Calculated properties

polar orthorhombic (Pca21) Hf0.5Zr0.5O2 with Mg on 3.12% of the cation sites, compensating vacancies on 1.56% of the O sites and uncompensated vacancies on 1.56% of the O sites, stress-free, one quasi-random Zr16Hf15MgO62 cell, single domain, axis 1 the long one and 3 along the polarization as counted from fluorite by DFT-HSE06 (remark: not checked against measurements) -> elastic stiffness coefficient c11 (Voigt notation) 322 GPa, elastic stiffness coefficient c22 (Voigt notation) 394 GPa, elastic stiffness coefficient c33 (Voigt notation) 391 GPa, elastic stiffness coefficient c23 (Voigt notation) 124 GPa, elastic stiffness coefficient c13 (Voigt notation) 91 GPa, elastic stiffness coefficient c12 (Voigt notation) 122 GPa
Ge,Ce-codoped polar orthorhombic ZrO2 (Pca2₁) with 3.12% Ge and 3.12% Ce on the cation sites, fully relaxed (zero stress), one Zr30GeCeO64 SQS realization, single ferroelectric domain, Voigt axes 1 ∥ long lattice vector and 3 ∥ P counted from fluorite by DFT (LDA) (remark: not checked against measurements) -> elastic stiffness coefficient c11 (Voigt notation) 374 GPa, elastic stiffness coefficient c22 (Voigt notation) 385 GPa, elastic stiffness coefficient c33 (Voigt notation) 373 GPa, elastic stiffness coefficient c23 (Voigt notation) 135 GPa, elastic stiffness coefficient c13 (Voigt notation) 125 GPa, elastic stiffness coefficient c12 (Voigt notation) 155 GPa
Mg,W-codoped polar orthorhombic HfO2 (Pca2₁) with 3.12% Mg and 3.12% W on the cation sites, fully relaxed (zero stress), one Hf30MgWO64 SQS realization, single ferroelectric domain, Voigt axes 1 ∥ long lattice vector and 3 ∥ P counted from fluorite by DFT (LDA) (remark: not checked against measurements) -> elastic stiffness coefficient c11 (Voigt notation) 411 GPa, elastic stiffness coefficient c22 (Voigt notation) 407 GPa, elastic stiffness coefficient c33 (Voigt notation) 393 GPa, elastic stiffness coefficient c23 (Voigt notation) 135 GPa, elastic stiffness coefficient c13 (Voigt notation) 127 GPa, elastic stiffness coefficient c12 (Voigt notation) 163 GPa
Hf0.5Zr0.5O2 in the polar orthorhombic Pca2_1 structure with Se substituted on 1.56% of the anion sites, fully relaxed (zero stress), one Hf16Zr16O63Se SQS realization, single ferroelectric domain, Voigt axes 1 ∥ long lattice vector and 3 ∥ P counted from fluorite by DFT-PBEsol (remark: not checked against measurements) -> elastic stiffness coefficient c11 (Voigt notation) 371 GPa, elastic stiffness coefficient c22 (Voigt notation) 373 GPa, elastic stiffness coefficient c33 (Voigt notation) 362 GPa, elastic stiffness coefficient c23 (Voigt notation) 127 GPa, elastic stiffness coefficient c13 (Voigt notation) 114 GPa, elastic stiffness coefficient c12 (Voigt notation) 147 GPa